Computed values

Calculations on RhPdP (P4/nmm) with r²SCAN yield an interband ε_2 averaged over 800–2500 nm of 27.
Calculations on SrAg5Se4 (Immm) with r²SCAN yield an interband ε_2 averaged over 800–2500 nm of 5.7.
Calculations on Sc3CoB7 (Cmcm) with r²SCAN yield an interband ε_2 averaged over 800–2500 nm of 25.
With r²SCAN, we obtain for TlCu6S4 (I4/mmm) an interband ε_2 averaged over 800–2500 nm of 5.5.
Calculations on Sc2MgIr2 (Immm) with r²SCAN yield an interband ε_2 averaged over 800–2500 nm of 29.
Calculations on Sr3LaAu4 (Im-3m) with r²SCAN yield an interband ε_2 averaged over 800–2500 nm of 10.
With r²SCAN, we obtain for Mg3VIr4 (P4/mmm) an interband ε_2 averaged over 800–2500 nm of 26.
With r²SCAN, we obtain for Hf4ZnGeC2 (P-6m2) an interband ε_2 averaged over 800–2500 nm of 38.
With r²SCAN, we obtain for Sr2Pd6GaSi (C2/m) an interband ε_2 averaged over 800–2500 nm of 25.
With r²SCAN, we obtain for Mg3TaPd12 (P4/mmm) an interband ε_2 averaged over 800–2500 nm of 42.
Calculations on D023 TiAl3 with r²SCAN yield an interband ε_2 averaged over 800–2500 nm of 27.
With r²SCAN, we obtain for YNi4In8 (I4/mmm) an interband ε_2 averaged over 800–2500 nm of 36.
Calculations on Ba2RhAuN (P4/mmm) with r2SCAN+rVV10 yield an interband ε_2 averaged over 800–2500 nm of 11.
With r²SCAN, we obtain for NbFeGe (P4/nmm) an interband ε_2 averaged over 800–2500 nm of 43.
With r²SCAN, we obtain for ordered Hf0.5Zr0.5Rh2Zn (P4/mmm) an interband ε_2 averaged over 800–2500 nm of 45.
With r²SCAN, we obtain for Sc8IrPd2 (C2/m) an interband ε_2 averaged over 800–2500 nm of 31.